DFT results

HfO2: monoclinic HfO2 with 1 C and 2 F added, structure df022f | Our DFT code (PBEsol) | E − E_initial: -0.67 eV
Zn2Rh3Ge (Cmmm) | r²SCAN | cell volume per atom: 13 Å3/atom
witherite (barium carbonate) (Pnma) | HSE06 | calculated minimum direct band gap: 6.28 eV
Al2BeS4 (Fd-3m) | HSE06 | calculated energy band gap: 3.1 eV
ScLiTe2 (P-3m1) | r2SCAN+rVV10 | calculated minimum direct band gap: 1.51 eV
YLiTe2 (I-42d) | r2SCAN+rVV10 | net spin moment: 0.0 μB/atom
W3Ta5ZrLa (P4/nmm), ISPIN = 1 | r²SCAN | heat of formation: 0.0 eV atom⁻¹
Na-doped SnSe (10^20.3 cm⁻³) grown at 700 °C with an anion share of 1 | VASP (PBEsol) | log₁₀ of the valence-band hole concentration in cm⁻³: 20.56 | acceptor ionisation energy: 0.00147 eV | compensating charge density (log10 of the value in cm⁻³): 15.87 | chemical-potential supersaturation: -0.255 eV